DFT results

orthorhombic MgZnGeO4 (space group I212121, #24), +2.4% uniaxial strain parallel to [010] / HSE06@PBE / calculated band gap: 4.24 eV
monoclinic ZnSiO3 (space group C2/m, #12), ε = +3% along [010], all other strain components zero / DFT (LDA) (remark: doubtful) / hole mass (harmonic mean over directions): 1.780 m_e